First-principles data

clean (-111)-oriented slab of monoclinic ZrO2, etch step (*F)3(*O)2(*OH)ZrF → the surface without it + ZrF4(g) (ZrF4 leaving; once the site has reacted with 4 HF), lateral cell area of 1.33 nm² by rev-vdW-DF2//r²SCAN+rVV10 (remark: not checked against measurements; other bonds change too) => ΔE_rxn (separated products, best site found) 2.79 eV